Computed values

compound & space group & system & functional & remark & net spin magnetization integrated over the cell [μB] & maximum spin magnetic moment on a single atom [μB] \\
\hline
w-InN & - & $\mathrm{Mn_{In}}$, 4.17% Mn & OFR2 & doubtful: the moment doesn't fit the electron count, so bands are partly filled on this k-mesh & 3.75 & 3.319 \\
InSiTe$_{3}$ & P-31m & $\mathrm{Mo_{In}}$, 1 in 6 & r²SCAN+rVV10 & - & 3.001 & 2.380 \\